| crystal | space group | functional | direction-averaged hole mass m$_{h}$ (harmonic mean) [m_e] |
|---|---|---|---|
| MgPb$_{4}$S$_{4}$Se | No. 44 | DFT-LDA | 0.218 |